Computed values

With r2SCAN, we obtain for ZnNi2AuN (P4/mmm) a density of 11.21 g/cm³, a mean distance to the nearest neighbour of 2.082 Å, a lattice constant a of 3.805 Å, a lattice constant c of 4.026 Å and a mean distance from the Zn site to its 2 nearest neighbours of 2.013 Å. Calculations on Ga5PSb4 (R3m) with r2SCAN yield a density of 5.314 g/cm³, a mean distance to the nearest neighbour of 2.562 Å, a lattice constant a of 4.247 Å, a lattice constant c of 52.00 Å and a mean distance from the Ga site to its 4 nearest neighbours of 2.602 Å.